rVV10 gives sulfur-site arsenic (site 3 of 7) in ZrSn3S7Se [P1] (1 out of 14) (remark: doubtful: the moment doesn't fit the electron count, so bands are partly filled on this k-mesh) a total spin magnetic moment of the cell of 0.750 μ_B and a largest local magnetic moment (spin contribution) of 0.244 μ_B.

WC gives a neutral Au vacancy in ZrCo4Au [F-43m] (24-atom cell) (remark: doubtful) a total spin magnetic moment of the cell of 20.06 μ_B.

rMS-RPBEl gives a neutral hydrogen-site vacancy (site 2 of 3) in LiYB4H16 [P-42m] (supercell size: 44 atoms) a total spin magnetic moment of the cell of 1 μ_B and a largest local magnetic moment (spin contribution) of 0.299 μ_B.

r2SCAN+rVV10 gives a 2D form of Hf3Ta2Se10 [C2/m] (1L nanosheet) an average DOS within approximately ±0.2 eV of the Fermi level of 0.311 states/eV per atom.